We ran r²SCAN+rVV10 on an I atom (in HHfI2O; bonded to Hf, and to Hf of the surface; accepting an H bond from O) of the adsorbed product of the step O-HfI3* + H2O → O-HfI2(OH)* + HI (earlier: HfI4 binds at O-H and loses I as HI) on hydroxylated monoclinic HfO2(-111) surface (2.3 terminal OH/nm², 2.3 bridging OH/nm²) (coverage 0.76 per nm²) (remark: the product may have lower forms) and found that its I-Hf bond distance is 3.07 angstrom, its interatomic distance of the I-Hf bond (adsorbate to substrate) is 3.11 angstrom, its accepted H-bond length (H···acceptor, O donor) is 2.93 angstrom and its height relative to the topmost heavy atom of the surface before adsorption is 1.4 angstrom.

We ran r²SCAN+rVV10 on an I atom (bonded to Hf) of intact adsorbed HfI4 on Ru(0001)-(2×2) with 0.25 ML of O in hcp sites (coverage 0.99 per nm²) (remark: partly dissociated, with a bond stretched by over 18%; a bond of the surface opens) and found that its I-Hf bond distance is 2.75 angstrom and its height relative to the topmost heavy atom of the surface before adsorption is 4.0 angstrom.

When an I atom (in HfI3; bonded to Hf, and to Al of the surface; one of 3 alike) of reacted HfI4 (split into HfI3 (on Al and O) and I (on Al)) on clean α-Al2O3(0001) surface (coverage 0.73 per nm²) is calculated with r²SCAN+rVV10 (remark: other products may be lower), the I-Hf bond distance is 2.90 angstrom, the interatomic distance of the I-Al bond (adsorbate to substrate) is 2.65 angstrom and the height relative to the topmost heavy atom of the surface before adsorption is 3.0 angstrom.

When an I atom (bonded to Hf) of intact adsorbed HfI4 on Mo(110), with half a layer of O in threefold hollows (2×1) (coverage 0.89 per nm²) is calculated with r²SCAN+rVV10, the I-Hf bond distance is 2.75 angstrom and the height relative to the topmost heavy atom of the surface before adsorption is 4.2 angstrom.

When an I atom (bonded to Hf, and to Ti of the surface; one of 4 alike) of intact adsorbed HfI4 on bare TiN (100) substrate (coverage 0.86 per nm²) is calculated with r²SCAN+rVV10, the I-Hf bond distance is 2.83 angstrom, the interatomic distance of the I-Ti bond (adsorbate to substrate) is 2.98 angstrom and the height relative to the topmost heavy atom of the surface before adsorption is 2.9 angstrom.

We ran r²SCAN+rVV10 on an I atom (bonded to Hf, and to 3 Cu of the surface; one of 2 alike) of intact adsorbed HfI4 on bare Cu(111) slab (coverage 1.14 per nm²) and found that its I-Hf bond distance is 2.91 angstrom, its d_min(I_ads–Cu_surf) is 2.84 angstrom, its distance from I to the farthest surface Cu atom bonded to it is 2.94 angstrom and its height relative to the topmost heavy atom of the surface before adsorption is 2.5 angstrom.